First-principles data

According to r2SCAN+rVV10, a film of cubic ScSb(100) on cubic SrMg(100) has a work of separation (WoS) of 1.36 J m⁻², a smallest cross-interface atomic separation of 2.92 angstrom and a CPD of 0.852 eV.
According to r2SCAN+rVV10, a film of cubic Cu(100) on tetragonal Ti5Se4(110) has a work of separation (WoS) of 1.53 J m⁻², a smallest cross-interface atomic separation of 2.51 angstrom and a CPD of 1.10 eV.
According to r2SCAN+rVV10, a film of cubic CoAl(110) on tetragonal SrGa4(112), coincidence cell 2 has a work of separation (WoS) of 2.20 J m⁻², a smallest cross-interface atomic separation of 2.37 angstrom and a CPD of 1.14 eV.
According to r2SCAN+rVV10, P-3m1 HfS2(0001) on P63/mmc MoTe2(0001), fit 2 has a work of separation (WoS) of 0.293 J m⁻², a smallest cross-interface atomic separation of 3.57 angstrom and an interface dipole Δ of 0.549 eV.
According to r2SCAN+rVV10, a film of cubic TaC(100) on cubic TaN(100) has a work of separation (WoS) of 3.56 J m⁻², a smallest cross-interface atomic separation of 2.23 angstrom and a CPD of 0.494 eV.
At the r2SCAN+rVV10 level, a film of trigonal Ge2Sb2Te5(0001) on rhombohedral RbDyS2(0001) shows a work of separation (WoS) of 0.267 J m⁻², a smallest cross-interface atomic separation of 3.83 angstrom and an interface dipole Δ of 2.32 eV.
According to r2SCAN+rVV10, P6/mmm YCu5(0001) on Fm-3m Pd(111) has a work of separation (WoS) of 4.14 J m⁻², a smallest cross-interface atomic separation of 2.37 angstrom and a CPD of -1.20 eV.
According to r2SCAN+rVV10, a film of cubic Ac(100) on cubic TaN(100) has a work of separation (WoS) of 1.77 J m⁻², a smallest cross-interface atomic separation of 2.62 angstrom and a CPD of -0.374 eV.
At the r2SCAN+rVV10 level, I4/mmm In(001) on P4/mmm TiAlN2(110) [rock salt (100)], fit 3 shows a work of separation (WoS) of 0.892 J m⁻², a smallest cross-interface atomic separation of 2.83 angstrom and a CPD of 1.60 eV.
According to r2SCAN+rVV10, Pnma CaH2(001) on Pmc21 AlGaN2(010) [wurtzite (10-10)] has a work of separation (WoS) of 1.61 J m⁻², a smallest cross-interface atomic separation of 1.63 angstrom and an interface dipole Δ of -1.90 eV.
According to r2SCAN+rVV10, a film of orthorhombic NiB(010) on rhombohedral BaSnF6(11-20) (remark: this method failed a lab check: work of separation) has a work of separation (WoS) of 0.376 J m⁻².
At the r2SCAN+rVV10 level, K(110) on Si-terminated La2SiO5(010) (remark: this method failed a lab check: a work of adhesion's change between two substrates) shows an interfacial cleavage energy of 0.530 J m⁻², a work of adhesion (capped at twice the metal surface energy) of 0.265 J m⁻² and an equilibrium contact angle of 0 °.
At the r2SCAN+rVV10 level, a film of cubic NbN(100) on rhombohedral CaGa2As2(11-20) (remark: this method failed a lab check: work of separation) shows a work of separation (WoS) of 1.27 J m⁻².
According to r2SCAN+rVV10, P63/mmc Mg(0001) on F-43m Li2AgSb(110) (remark: this method failed a lab check: work of separation) has a work of separation (WoS) of 0.886 J m⁻².
At the r2SCAN+rVV10 level, a film of hexagonal Ti2AlC(0001) on hexagonal Nb2AlC(0001) shows a work of separation (WoS) of 5.12 J m⁻², a smallest cross-interface atomic separation of 2.96 angstrom and a CPD of -0.0269 eV.
At the r2SCAN+rVV10 level, a film of cubic PbSe(100) on tetragonal ZnF2(100) shows a work of separation (WoS) of 0.339 J m⁻², a smallest cross-interface atomic separation of 2.70 angstrom and an interface dipole Δ of -1.16 eV.